lanthanum yttrium oxide (P21/m), (010) surface, 7.5 Å film
functional: vdW-DF-C09
electron affinity χ: 0.94 eV

ordered In0.5Ga0.5Se (P63mc), 2D slab, 2 layers
functional: PBE+D3(BJ)
remark: doubtful
electron affinity χ: 4.73 eV